DFT results

formula, symmetry, method, total magnetic moment per atom [Bohr magnetons per atom]
Y3HfN4, "Cmmm, #65", DFT (r2SCAN), 0.0
ZrGe2, "Cmcm, #63", DFT (r2SCAN), 0.0
Sc4HfN5, "Immm, #71", DFT (r2SCAN), 0.0
TiAl2, Pnma, DFT (r2SCAN), 0.0
Mg5In3, Fmmm, DFT (r2SCAN), 0.0
PuGaSb2, C2221, DFT (r2SCAN), 0.0
Ti2WSi6, "C222, #21", DFT (PBEsol), 0.0
RaCa2O3, "P-3m1, #164", DFT (r2SCAN), 0.0
Heusler Cu2TiAl, -, DFT (r2SCAN), 0.0
Sr2CdWO6, "P2_1/c, #14", DFT (r2SCAN), 0.0
TaNi2Al5, "I4/mmm, #139", DFT (r2SCAN), 0.0
ScHfZr, "Cmcm, #63", DFT (r2SCAN), 0.0
Nb6FeAl, "Pm-3, #200", rev-vdW-DF2, 0.0
Mn2Fe3Ga3, "Pmmm, #47", DFT (r2SCAN), 1.7
Cu2BeGeSe4, "I-42m, #121", r2SCAN+rVV10, 0.0
rhombohedral Sb2Te3, -, DFT (r2SCAN), 0.0
Cs2GeO2Se, P21/m, r2SCAN+rVV10, 0.0
Sr3PtSn3, "Imm2, #44", DFT (r2SCAN), 0.0
base-centered orthorhombic (BCO) TiNi, -, DFT (r2SCAN), 0.0
LaCuSb2, "P4/nmm, #129", r2SCAN+rVV10, 0.0
InGaTe3, "Cc, #9", DFT (r2SCAN), 0.0
MnNi7As2, "I4/mmm, #139", DFT (r2SCAN), 0.0
Zr3Ga5, "Cmcm, #63", DFT (r2SCAN), 0.0
Pd7AuAs2, "I4/mmm, #139", DFT (r2SCAN), 0.0